{"compound": "4H-silicon carbide", "space_group": "No. 186", "system": "Cl–Ti defect pair (Cl_C–Ti_Si), 4H polytype, charge 0, spin 1/2, on the quasi-cubic site of C and the quasi-cubic site of Si, about Cs symmetry, nucleus: C with 3 Si at 1.84 to 1.87 Å and 1 Ti at 1.96 Å, 1.96 Å from the atom with the most spin", "method": "DD-PBE0 on HSE06 geometries", "remark": "the ground state is unsure", "¹³C isotropic hyperfine parameter a_iso [MHz]": -8.41, "b(¹³C) (where A∥ = a + 2b) [MHz]": 0.71, "net unpaired spin inside the atomic Voronoi polyhedron [electrons]": -0.009}
{"compound": "cubic C (carbon)", "space_group": "No. 227", "system": "Co on a lattice site, charge -2, spin 3/2, about Td symmetry, nucleus: C with 4 C at 1.49 to 1.56 Å, 2.56 Å from the atom with the most spin, mean of 12 alike", "method": "HSE06", "¹³C isotropic hyperfine parameter a_iso [MHz]": 0.37, "b(¹³C) (where A∥ = a + 2b) [MHz]": 0.85, "net unpaired spin inside the atomic Voronoi polyhedron [electrons]": 0.012, "atomic p spin population ρp (PAW sphere) [electrons]": -0.002}